Relaxed structures from a DFT study of an O vacancy near the interface of SiO2 on Si0.5Ge0.5(001) strained to Si

They can include metastable forms and reference structures, such as a clean host or a free molecule. Learned potentials proposed many of the starting structures, and made any amorphous part.

A periodic cell (Ge44H6O68Si89), relaxed in r2SCAN:
207
Lattice="10.8886 0 0 0 10.8886 0 0.5626 0.159 30.5215" pbc="T T T"
O 2.872 8.172 0.158
O 8.387 2.686 0.28
Si 4.401 4.144 0.649
Si 1.702 7.095 0.601
Si 3.94 9.337 0.638
Si 1.324 1.234 0.706
Si 9.146 9.108 0.748
Si 7.291 1.567 0.796
Si 7.505 7.357 0.757
Si 9.463 3.793 0.86
Si 2.803 5.399 1.878
Ge 5.627 8.237 1.942
Si 8.314 5.507 2
Ge 0.142 8.238 1.972
Si 2.815 10.888 2.018
Ge 5.72 2.808 2.075
Si 8.287 10.827 2.124
Ge 0.11 2.623 2.186
Ge 4.207 6.774 3.307
Ge 4.22 1.394 3.373
Si 1.534 4.084 3.397
Ge 9.713 6.8 3.433
Si 1.488 9.562 3.437
Si 7.021 4.176 3.482
Si 6.881 9.559 3.485
Ge 9.621 1.266 3.572
Si 2.874 8.181 4.742
Si 2.887 2.772 4.794
Ge 0.167 5.397 4.849
Ge 5.552 5.446 4.836
Si 8.305 8.199 4.795
Si 8.318 2.772 4.859
Ge 0.143 10.811 4.94
Ge 5.531 10.899 4.873
Ge 1.546 1.39 6.224
Ge 6.956 1.401 6.248
Si 4.189 4.093 6.238
Ge 1.562 6.82 6.209
Ge 6.97 6.835 6.221
Si 4.15 9.517 6.217
Si 9.66 4.075 6.259
Si 9.604 9.49 6.277
Si 2.859 5.428 7.639
Si 8.291 5.417 7.614
Ge 0.141 8.17 7.638
Ge 5.57 8.221 7.628
Si 2.833 10.859 7.623
Si 8.279 10.872 7.643
Ge 0.154 2.748 7.661
Ge 5.573 2.778 7.655
Ge 4.166 1.364 9.014
Si 6.973 4.105 9.048
Ge 4.194 6.818 9.047
Ge 9.636 6.774 9.028
Si 1.5 9.534 9.037
Si 6.935 9.555 9.05
Ge 9.625 1.357 9.057
Si 1.536 4.087 9.05
Si 2.87 2.75 10.445
Ge 11.013 5.382 10.444
Si 2.842 8.213 10.437
Si 8.285 8.178 10.391
Ge 5.537 10.897 10.442
Si 8.293 2.766 10.454
Ge 5.59 5.428 10.457
Ge 11.012 10.847 10.465
Ge 1.523 6.782 11.821
Si 9.582 9.493 11.807
Si 4.149 9.576 11.844
Ge 1.532 1.366 11.851
Ge 6.906 1.414 11.852
Si 4.212 4.083 11.851
Si 9.641 4.071 11.877
Ge 6.991 6.818 11.86
Si 2.881 5.41 13.229
Ge 10.939 8.112 13.182
Ge 5.566 8.249 13.183
Si 8.214 10.832 13.159
Ge 11.027 2.725 13.266
Ge 5.561 2.809 13.347
Si 8.319 5.415 13.282
Si 2.837 10.89 13.305
Ge 9.56 1.266 14.543
Si 1.417 9.447 14.528
Si 1.557 4.078 14.631
Ge 4.231 6.851 14.588
Si 6.901 9.563 14.63
Si 7.01 4.14 14.748
Ge 9.628 6.779 14.741
Ge 4.159 1.414 14.771
Si 2.773 8.176 15.925
Si 10.907 10.716 15.86
Si 8.345 2.675 16.044
Si 8.263 8.272 16.028
Ge 11.108 5.382 16.084
Ge 5.767 5.698 16.076
Ge 5.606 10.92 16.124
Si 2.994 2.982 16.169
O 1.097 0.838 16.572
Si 10.127 3.576 17.269
Si 4.172 4.593 17.307
Si 3.952 9.649 17.265
Si 1.81 6.595 17.359
Si 9.411 9.764 17.375
Si 7.259 1.147 17.466
Ge 6.893 7.21 17.646
Si 0.84 1.951 17.721
O 2.328 2.614 17.684
O 3.03 5.627 17.884
O 8.375 10.927 17.942
H 3.06 10.579 18.01
O 4.904 3.902 18.618
H 9.828 3.961 18.665
O 1.111 7.243 18.677
O 9.972 8.973 18.7
O 6.679 1.915 18.833
Si 5.301 8.584 18.762
O 7.545 4.395 18.887
O 0.394 1.16 19.061
Si 6.302 3.429 19.223
Si 8.041 5.922 19.319
O 9.592 6.406 19.335
Si 10.634 7.672 19.413
O 5.998 9.812 19.626
O 4.56 7.596 19.845
Si 11.042 1.157 20.662
O 5.972 3.561 20.919
O 7.687 5.782 20.921
O 11.03 8.066 20.923
O 4.927 0.879 21.119
O 9.456 1.149 21.051
Si 5.775 10.349 21.14
O 0.852 2.507 21.191
O 0.796 10.672 21.25
O 3.422 2.997 21.439
Si 4.526 7.596 21.465
Si 4.856 2.376 21.713
Si 6.54 5.172 21.843
O 7.161 10.803 21.782
O 1.705 4.917 21.929
O 5.412 6.289 21.926
O 5.058 9.087 21.919
Si 11.002 9.348 21.925
O 3.046 7.28 22.014
Si 1.935 3.309 22.069
Si 8.692 0.208 22.155
O 9.44 9.677 22.184
Si 2.377 6.064 22.872
O 5.347 2.432 23.23
O 6.971 4.428 23.174
O 0.846 9.041 23.311
O 8.744 0.957 23.57
O 1.808 2.731 23.561
O 3.582 5.289 23.639
O 1.354 6.608 23.969
Si 6.242 3.388 24.216
H 2.073 3.239 24.338
Si 0.583 7.948 24.505
O 9.943 7.657 24.713
Si 8.17 1.136 25.071
O 7.245 2.48 25.051
Si 8.366 7.18 25.137
O 5.306 4.213 25.212
Si 3.968 5.118 25.197
O 7.304 10.733 25.496
O 2.736 4.256 25.813
O 1.312 8.488 25.837
O 4.174 6.549 25.873
O 9.422 1.435 26.036
O 8.775 5.757 26.044
O 5.55 8.829 26.293
H 2.765 10.516 26.262
O 8.144 8.347 26.434
Si 7.034 9.488 26.538
O 0.81 2.697 26.68
Si 2.136 9.362 26.914
Si 4.636 7.672 26.959
Si 2.071 3.59 27.134
Si 10.213 2.244 27.187
Si 9.013 5.195 27.508
O 3.297 8.387 27.535
O 9.413 3.595 27.572
O 3.185 2.649 27.824
O 5.337 4.196 27.955
O 6.979 10.208 28.007
O 1.679 4.783 28.135
O 5.454 6.862 28.11
O 1.141 9.921 28.073
O 5.43 1.489 28.268
O 10.221 6.03 28.252
O 10.422 1.179 28.402
O 7.666 5.346 28.411
Si 4.619 2.857 28.533
Si 6.088 5.473 28.648
Si 6.184 0.264 29.027
Si 0.619 5.543 29.086
Si 11.069 10.739 29.079
O 9.939 9.745 29.7
O 1.438 6.747 29.799
H 7.768 7.292 29.85
O 5.095 10.261 29.842
O 7.242 0.954 30.029
O 4.442 3.146 30.123
H 2.443 2.299 30.225
O 10.985 4.482 30.183
O 5.797 5.388 30.256
O 1.001 0.291 30.405

A periodic cell (Ge44H6O68Si89, charge +1, net moment 1 μB), relaxed in r2SCAN:
207
Lattice="10.8886 0 0 0 10.8886 0 0.5626 0.159 30.5215" pbc="T T T"
O 2.834 8.14 0.09
O 8.343 2.646 0.225
Si 1.656 7.065 0.524
Si 4.387 4.122 0.571
Si 3.924 9.293 0.559
Si 1.297 1.219 0.661
Si 7.257 1.501 0.705
Si 7.48 7.324 0.739
Si 9.112 9.088 0.722
Si 9.409 3.772 0.789
Si 2.785 5.379 1.822
Ge 0.12 8.213 1.934
Ge 5.597 8.211 1.914
Ge 5.7 2.772 2.007
Si 8.29 5.476 1.985
Si 2.805 10.86 1.954
Ge 0.091 2.631 2.125
Si 8.26 10.805 2.1
Ge 4.202 1.369 3.327
Ge 4.184 6.747 3.272
Si 1.52 4.072 3.356
Si 6.997 4.131 3.442
Ge 9.701 6.776 3.406
Si 1.483 9.537 3.386
Ge 9.611 1.264 3.519
Si 6.859 9.536 3.459
Si 2.865 8.164 4.729
Si 2.873 2.752 4.769
Si 8.31 2.753 4.845
Ge 0.167 5.384 4.835
Ge 5.543 5.422 4.812
Si 8.294 8.179 4.784
Ge 0.139 10.8 4.9
Ge 5.519 10.888 4.856
Ge 1.539 1.369 6.207
Ge 6.955 1.38 6.235
Si 4.184 4.074 6.217
Si 9.659 4.059 6.242
Ge 1.561 6.805 6.202
Ge 6.964 6.808 6.209
Si 4.148 9.5 6.205
Si 9.607 9.48 6.252
Si 2.869 5.416 7.646
Si 8.3 5.402 7.624
Ge 0.147 8.165 7.642
Ge 5.572 8.204 7.636
Si 2.837 10.847 7.631
Si 8.289 10.86 7.648
Ge 0.155 2.734 7.667
Ge 5.58 2.769 7.657
Ge 4.18 1.355 9.017
Ge 9.649 6.765 9.034
Ge 9.634 1.344 9.071
Si 1.547 4.074 9.055
Si 6.984 4.09 9.063
Ge 4.205 6.802 9.066
Si 1.51 9.523 9.051
Si 6.949 9.541 9.054
Si 8.303 8.169 10.415
Si 2.891 2.744 10.467
Si 8.308 2.754 10.494
Ge 5.611 5.418 10.496
Ge 11.042 5.386 10.47
Si 2.859 8.208 10.474
Ge 11.029 10.843 10.499
Ge 5.558 10.893 10.464
Si 9.602 9.479 11.84
Ge 1.57 1.357 11.875
Ge 6.918 1.402 11.897
Si 4.231 4.068 11.891
Si 9.672 4.071 11.901
Ge 1.55 6.778 11.869
Ge 7.014 6.819 11.894
Si 4.178 9.574 11.876
Ge 10.972 8.12 13.245
Ge 5.599 8.257 13.241
Si 8.224 10.803 13.208
Ge 11.084 2.735 13.296
Si 2.929 5.418 13.291
Si 8.357 5.424 13.321
Ge 5.572 2.794 13.415
Si 2.881 10.894 13.358
Ge 9.613 1.253 14.523
Si 1.479 9.446 14.59
Si 1.613 4.082 14.689
Ge 4.291 6.856 14.667
Si 6.924 9.549 14.727
Si 7.034 4.159 14.778
Ge 9.657 6.786 14.802
Ge 4.188 1.391 14.875
Si 10.954 10.737 15.889
Si 8.394 2.664 15.994
Si 2.823 8.171 16.012
Ge 11.15 5.389 16.136
Si 8.29 8.249 16.136
Ge 5.856 5.735 16.177
Si 3.052 3.01 16.268
Ge 5.626 10.886 16.26
O 1.099 0.929 16.562
Si 10.091 3.615 17.287
Si 4.274 4.619 17.412
Si 1.853 6.585 17.444
Si 3.994 9.57 17.446
Si 9.469 9.777 17.416
Si 7.343 1.193 17.479
Si 0.826 2.006 17.747
O 2.318 2.664 17.748
Ge 7.003 7.195 17.865
O 3.101 5.647 17.955
O 8.441 10.951 17.957
H 3.065 10.524 18.116
H 9.637 4.022 18.629
O 5.084 4.015 18.686
O 10.034 8.979 18.732
O 6.886 2.072 18.777
O 1.143 7.222 18.76
O 0.367 1.158 19.047
Si 5.394 8.552 18.99
Si 6.389 3.458 19.459
O 7.604 4.54 19.549
Si 10.691 7.711 19.513
O 9.649 6.461 19.596
Si 8.07 6.084 19.819
O 5.95 9.907 19.757
O 4.957 7.527 20.208
Si 10.985 1.297 20.638
O 9.398 1.278 21.009
O 5.908 3.157 20.951
O 11.135 8.229 20.979
O 0.744 2.707 21.051
Si 5.679 10.499 21.248
O 4.663 0.859 21.299
O 0.759 10.874 21.341
O 7.823 6.396 21.415
O 3.305 3.05 21.529
O 7.085 0.134 21.811
Si 4.747 2.405 21.777
O 1.663 5.079 21.804
Si 4.715 7.747 21.809
Si 10.973 9.523 21.94
Si 1.811 3.456 22
Si 8.638 0.349 22.11
O 3.177 7.345 22.098
O 5.021 9.307 22.132
O 9.379 9.795 22.119
Si 2.384 6.128 22.806
O 5.69 6.866 22.76
Si 7.176 6.209 22.923
O 5.236 2.569 23.314
O 7.039 4.611 23.26
O 0.756 9.204 23.369
O 1.443 2.953 23.488
O 8.757 1.035 23.561
O 3.484 5.23 23.591
O 1.348 6.702 23.897
Si 6.225 3.531 24.167
H 1.899 3.314 24.256
O 9.856 7.6 24.422
Si 0.527 7.99 24.416
Si 8.414 7.075 24.921
Si 8.077 1.208 25.008
O 7.205 2.572 25.02
Si 3.894 5.111 25.139
O 5.327 4.385 25.211
O 7.152 10.792 25.351
O 2.717 4.19 25.785
O 3.976 6.579 25.79
O 8.662 5.764 25.89
O 7.803 8.278 25.875
O 1.018 8.432 25.884
O 9.295 1.377 26.061
H 2.573 10.428 26.091
O 5.336 8.856 26.201
Si 6.826 9.512 26.304
O 0.74 2.661 26.657
Si 4.453 7.669 26.885
Si 1.954 9.339 26.854
Si 10.129 2.229 27.143
Si 2.028 3.535 27.092
O 9.321 3.613 27.438
Si 8.938 5.197 27.385
O 3.123 8.379 27.485
O 3.135 2.594 27.801
O 6.938 10.116 27.83
O 5.3 4.136 27.892
O 5.322 6.837 27.991
O 1.035 9.977 28.027
O 1.626 4.742 28.082
O 10.18 6.026 28.067
O 5.407 1.423 28.209
O 7.58 5.419 28.241
O 10.324 1.223 28.412
Si 4.589 2.794 28.476
Si 5.998 5.462 28.537
Si 6.188 0.178 28.914
Si 0.546 5.534 28.98
Si 10.979 10.773 29.063
O 1.36 6.725 29.729
O 9.869 9.747 29.674
O 5.123 10.158 29.747
H 7.753 7.239 29.831
O 7.264 0.855 29.919
O 4.437 3.097 30.069
O 10.833 4.5 30.061
H 2.42 2.263 30.164
O 5.754 5.373 30.152
O 0.925 0.296 30.387

A periodic cell (Ge44H6O68Si89), relaxed in r2SCAN:
207
Lattice="10.8886 0 0 0 10.8886 0 0.5626 0.159 30.5215" pbc="T T T"
O 2.849 8.143 0.1
O 8.355 2.651 0.236
Si 4.398 4.128 0.601
Si 1.669 7.071 0.551
Si 3.934 9.297 0.584
Si 1.312 1.232 0.691
Si 7.267 1.51 0.731
Si 9.127 9.094 0.75
Si 9.416 3.779 0.813
Si 7.494 7.335 0.762
Si 2.793 5.383 1.837
Ge 5.609 8.22 1.933
Ge 5.716 2.781 2.029
Si 8.302 5.483 2.002
Ge 0.136 8.219 1.953
Si 2.816 10.865 1.973
Ge 0.097 2.639 2.146
Si 8.268 10.813 2.114
Ge 4.213 1.376 3.348
Ge 4.195 6.752 3.293
Si 1.53 4.079 3.38
Ge 9.712 6.782 3.426
Si 1.494 9.545 3.414
Ge 9.619 1.268 3.543
Si 7.011 4.142 3.469
Si 6.87 9.544 3.482
Si 2.877 8.171 4.739
Si 2.886 2.76 4.781
Ge 5.551 5.427 4.827
Si 8.306 8.187 4.795
Si 8.324 2.76 4.856
Ge 0.177 5.392 4.851
Ge 0.149 10.809 4.915
Ge 5.53 10.895 4.873
Ge 1.551 1.379 6.226
Si 4.194 4.079 6.239
Ge 1.574 6.815 6.22
Ge 6.976 6.817 6.225
Si 4.157 9.505 6.224
Ge 6.968 1.391 6.254
Si 9.669 4.064 6.263
Si 9.618 9.486 6.271
Si 8.309 5.409 7.63
Ge 0.158 8.174 7.65
Ge 5.586 8.212 7.644
Si 2.846 10.854 7.637
Ge 0.169 2.744 7.676
Ge 5.593 2.776 7.667
Si 2.878 5.423 7.652
Si 8.3 10.867 7.653
Ge 4.191 1.36 9.029
Ge 9.66 6.77 9.045
Ge 9.645 1.351 9.083
Si 1.558 4.084 9.071
Si 6.995 4.099 9.078
Ge 4.216 6.808 9.077
Si 1.52 9.532 9.065
Si 6.961 9.55 9.068
Si 8.316 8.177 10.416
Si 2.904 2.751 10.467
Si 8.321 2.761 10.495
Ge 5.619 5.425 10.5
Ge 11.05 5.392 10.475
Si 2.872 8.217 10.473
Ge 11.038 10.85 10.503
Ge 5.567 10.899 10.468
Si 9.612 9.486 11.849
Ge 1.581 1.366 11.883
Ge 6.93 1.409 11.903
Si 4.24 4.074 11.899
Si 9.682 4.077 11.911
Ge 1.56 6.789 11.874
Ge 7.025 6.828 11.899
Si 4.189 9.58 11.886
Ge 10.984 8.129 13.246
Ge 5.612 8.265 13.24
Si 8.234 10.811 13.21
Ge 11.096 2.744 13.296
Si 2.938 5.426 13.289
Si 8.365 5.431 13.32
Ge 5.583 2.801 13.415
Si 2.89 10.901 13.358
Ge 9.627 1.258 14.526
Si 1.488 9.454 14.596
Si 1.624 4.091 14.694
Ge 4.303 6.863 14.668
Si 6.934 9.555 14.731
Si 7.045 4.165 14.78
Ge 9.668 6.794 14.802
Ge 4.199 1.399 14.878
Si 10.964 10.743 15.892
Si 8.403 2.67 15.992
Si 2.834 8.177 16.014
Ge 11.158 5.398 16.136
Si 8.3 8.255 16.136
Ge 5.864 5.738 16.177
Si 3.061 3.017 16.266
Ge 5.636 10.893 16.262
O 1.109 0.926 16.581
Si 10.1 3.622 17.286
Si 4.282 4.625 17.411
Si 1.863 6.591 17.443
Si 4.004 9.577 17.45
Si 9.476 9.783 17.414
Si 7.353 1.2 17.478
Si 0.835 2.017 17.75
O 2.327 2.674 17.752
Ge 7.01 7.203 17.865
O 3.109 5.652 17.962
O 8.45 10.958 17.965
H 3.077 10.526 18.129
H 9.646 4.027 18.629
O 5.089 4.021 18.693
O 10.042 8.989 18.738
O 6.897 2.079 18.782
O 1.153 7.226 18.765
Si 5.403 8.557 18.992
O 0.38 1.18 19.062
Si 6.397 3.465 19.459
Si 10.7 7.718 19.512
O 7.61 4.548 19.561
O 9.657 6.469 19.606
Si 8.075 6.096 19.82
O 5.962 9.91 19.77
O 4.966 7.535 20.219
Si 10.991 1.308 20.648
O 9.403 1.284 21.021
O 5.917 3.161 20.954
O 11.144 8.235 20.981
O 0.745 2.712 21.085
O 4.67 0.864 21.31
Si 5.687 10.504 21.256
O 7.834 6.402 21.424
O 0.762 10.881 21.35
O 3.313 3.054 21.537
O 7.09 0.142 21.827
Si 4.758 2.411 21.781
O 1.674 5.082 21.826
Si 4.727 7.754 21.817
Si 10.978 9.526 21.942
Si 1.823 3.46 22.02
Si 8.645 0.352 22.12
O 3.189 7.35 22.112
O 5.029 9.314 22.145
O 9.384 9.797 22.123
Si 2.396 6.135 22.823
O 5.701 6.873 22.77
Si 7.189 6.218 22.93
O 5.245 2.579 23.319
O 7.049 4.62 23.272
O 0.76 9.21 23.372
O 1.47 2.958 23.513
O 8.771 1.032 23.573
O 3.495 5.238 23.611
O 1.359 6.712 23.911
Si 6.234 3.537 24.176
H 1.924 3.327 24.278
O 9.866 7.609 24.437
Si 0.536 8.002 24.427
Si 8.424 7.082 24.938
Si 8.091 1.213 25.021
O 7.216 2.575 25.023
O 5.336 4.386 25.223
Si 3.905 5.117 25.159
O 7.165 10.797 25.367
O 2.727 4.2 25.804
O 3.992 6.586 25.805
O 8.672 5.773 25.905
O 7.814 8.287 25.891
O 1.032 8.45 25.89
O 9.31 1.39 26.068
H 2.59 10.438 26.109
O 5.348 8.862 26.217
Si 6.838 9.521 26.326
O 0.752 2.671 26.675
Si 4.466 7.676 26.905
Si 1.965 9.351 26.871
Si 2.039 3.545 27.116
Si 10.14 2.237 27.16
O 9.329 3.62 27.446
Si 8.95 5.205 27.403
O 3.132 8.385 27.496
O 3.15 2.603 27.818
O 6.948 10.127 27.847
O 5.313 4.143 27.906
O 5.334 6.843 28.007
O 1.042 9.988 28.037
O 1.637 4.753 28.101
O 10.196 6.032 28.078
O 5.416 1.427 28.222
O 7.59 5.427 28.253
O 10.331 1.226 28.422
Si 4.604 2.801 28.498
Si 6.008 5.467 28.561
Si 6.197 0.187 28.94
Si 0.556 5.542 29.006
Si 10.991 10.781 29.085
O 1.369 6.734 29.749
O 9.886 9.755 29.694
O 5.132 10.163 29.764
O 7.272 0.869 29.936
H 7.765 7.256 29.852
O 4.457 3.103 30.087
O 10.835 4.504 30.073
H 2.438 2.28 30.197
O 5.764 5.378 30.171
O 0.947 0.315 30.393

A periodic cell (Ge44H6O68Si89), relaxed in HSE06:
207
Lattice="10.8886 0 0 0 10.8886 0 0.5626 0.159 30.5215" pbc="T T T"
O 2.854 8.128 0.112
O 8.35 2.643 0.251
Si 4.402 4.13 0.598
Si 1.675 7.057 0.556
Si 3.935 9.283 0.594
Si 1.316 1.207 0.692
Si 7.265 1.5 0.734
Si 9.412 3.768 0.823
Si 7.504 7.324 0.777
Si 9.134 9.087 0.753
Si 2.803 5.38 1.843
Ge 5.614 8.207 1.938
Ge 5.71 2.77 2.027
Si 8.301 5.47 2.015
Ge 0.138 8.205 1.956
Si 2.808 10.84 1.982
Ge 0.104 2.625 2.141
Si 8.267 10.802 2.114
Ge 4.208 1.363 3.346
Ge 4.198 6.745 3.299
Si 1.536 4.068 3.376
Ge 9.713 6.772 3.43
Si 1.494 9.526 3.423
Ge 9.62 1.258 3.54
Si 7.006 4.129 3.471
Si 6.873 9.534 3.482
Si 2.879 8.159 4.743
Si 2.886 2.75 4.779
Ge 0.181 5.379 4.848
Ge 5.55 5.415 4.828
Si 8.306 8.179 4.792
Si 8.323 2.75 4.851
Ge 0.146 10.797 4.914
Ge 5.529 10.885 4.868
Ge 1.55 1.368 6.222
Ge 6.968 1.379 6.248
Si 4.191 4.068 6.237
Ge 1.575 6.801 6.219
Ge 6.976 6.807 6.222
Si 4.156 9.496 6.222
Si 9.667 4.053 6.256
Si 9.614 9.476 6.269
Si 8.309 5.396 7.622
Ge 0.156 8.163 7.642
Ge 5.584 8.203 7.638
Si 2.845 10.843 7.631
Si 8.297 10.855 7.648
Ge 0.166 2.733 7.669
Ge 5.593 2.766 7.659
Si 2.877 5.41 7.65
Ge 4.189 1.35 9.021
Ge 9.658 6.76 9.037
Ge 9.642 1.341 9.076
Si 1.556 4.072 9.064
Si 6.995 4.088 9.069
Ge 4.213 6.8 9.072
Si 1.519 9.521 9.056
Si 6.96 9.54 9.061
Si 8.313 8.167 10.405
Si 2.902 2.742 10.456
Si 8.317 2.752 10.486
Ge 5.619 5.415 10.488
Ge 11.049 5.383 10.465
Si 2.867 8.208 10.464
Ge 11.036 10.839 10.491
Ge 5.566 10.89 10.459
Si 9.608 9.476 11.835
Ge 1.58 1.355 11.869
Ge 6.927 1.401 11.896
Si 4.237 4.065 11.884
Si 9.677 4.069 11.897
Ge 1.557 6.78 11.866
Ge 7.022 6.819 11.887
Si 4.182 9.573 11.872
Ge 10.979 8.123 13.235
Ge 5.604 8.256 13.222
Si 8.232 10.797 13.195
Ge 11.092 2.735 13.276
Si 2.938 5.416 13.274
Si 8.361 5.422 13.304
Si 2.886 10.891 13.345
Ge 5.575 2.793 13.402
Ge 9.627 1.249 14.506
Si 1.486 9.448 14.586
Si 1.621 4.081 14.67
Ge 4.298 6.855 14.653
Si 6.927 9.545 14.712
Si 7.039 4.159 14.761
Ge 9.658 6.786 14.786
Ge 4.191 1.389 14.865
Si 10.958 10.734 15.877
Si 8.398 2.661 15.963
Si 2.831 8.168 16
Ge 11.156 5.389 16.104
Si 8.281 8.241 16.118
Si 3.046 3.008 16.248
Ge 5.861 5.733 16.16
Ge 5.632 10.882 16.242
O 1.094 0.904 16.59
Si 10.092 3.617 17.251
Si 7.35 1.195 17.45
Si 4.271 4.615 17.387
Si 1.855 6.578 17.42
Si 4.004 9.567 17.434
Si 9.461 9.77 17.383
Si 0.822 2.015 17.736
O 2.311 2.67 17.727
O 3.101 5.643 17.935
Ge 7 7.19 17.858
O 8.445 10.952 17.93
H 3.079 10.518 18.109
H 9.627 4.036 18.585
O 6.894 2.081 18.745
O 5.088 4.014 18.661
O 1.135 7.209 18.735
O 10.03 8.968 18.696
Si 5.394 8.55 18.984
O 0.365 1.21 19.064
Si 6.388 3.457 19.432
O 7.6 4.538 19.549
Si 10.689 7.711 19.483
O 9.646 6.466 19.598
Si 8.07 6.082 19.814
O 5.948 9.9 19.761
O 4.957 7.533 20.21
Si 10.981 1.316 20.648
O 5.896 3.145 20.92
O 11.142 8.247 20.94
O 9.397 1.286 21.028
O 0.733 2.713 21.101
Si 5.682 10.492 21.247
O 4.667 0.851 21.302
O 0.756 10.884 21.331
O 7.836 6.38 21.418
O 3.303 3.036 21.537
O 7.088 0.123 21.81
Si 4.751 2.399 21.763
O 1.676 5.072 21.835
Si 4.728 7.747 21.808
Si 10.974 9.526 21.912
Si 1.82 3.451 22.028
Si 8.639 0.34 22.11
O 3.196 7.333 22.108
O 5.022 9.307 22.135
O 9.383 9.791 22.096
Si 2.396 6.13 22.824
O 5.714 6.879 22.756
Si 7.192 6.212 22.925
O 5.249 2.571 23.292
O 7.036 4.621 23.278
O 0.754 9.204 23.34
O 1.475 2.95 23.52
O 8.758 0.999 23.57
O 3.487 5.236 23.619
O 1.356 6.72 23.899
Si 6.225 3.524 24.163
H 1.919 3.328 24.283
O 9.868 7.616 24.433
Si 0.536 8.01 24.408
Si 8.431 7.083 24.935
Si 8.084 1.202 25.015
O 7.209 2.56 25
O 5.316 4.348 25.217
Si 3.899 5.101 25.163
O 7.161 10.794 25.382
O 2.712 4.2 25.81
O 4.009 6.565 25.809
O 8.687 5.782 25.907
O 7.812 8.287 25.879
O 1.04 8.473 25.861
O 9.307 1.397 26.052
H 2.605 10.449 26.124
O 5.352 8.845 26.223
Si 6.835 9.513 26.331
O 0.754 2.656 26.68
Si 4.468 7.66 26.905
Si 1.969 9.351 26.862
Si 2.035 3.535 27.119
Si 10.138 2.229 27.151
O 9.336 3.617 27.435
Si 8.957 5.202 27.4
O 3.128 8.37 27.477
O 3.156 2.605 27.814
O 5.33 4.13 27.909
O 6.931 10.119 27.852
O 5.33 6.828 28.01
O 1.037 9.972 28.028
O 1.625 4.73 28.112
O 10.2 6.022 28.084
O 5.407 1.421 28.243
O 7.595 5.426 28.243
O 10.322 1.204 28.4
Si 4.605 2.801 28.502
Si 6.016 5.458 28.559
Si 6.191 0.179 28.95
Si 0.554 5.529 29.016
Si 10.989 10.769 29.074
O 9.893 9.744 29.699
O 1.38 6.708 29.759
O 5.133 10.159 29.783
O 7.269 0.86 29.941
H 7.782 7.232 29.869
O 4.442 3.12 30.083
O 10.822 4.506 30.086
H 2.484 2.243 30.215
O 5.777 5.37 30.168
O 0.948 0.316 30.372
